First-principles data

| Compound | Space group | Case | Theory | Remark | Energy of substitution [eV] |
|---|---|---|---|---|---|
| Ag<sub>3</sub>SbTe<sub>4</sub> | #31 | substitutional Si impurity at the Sb site, 1 of 4 replaced | optB88-vdW | doubtful: it includes the strain energy of another functional's geometry | -0.43 |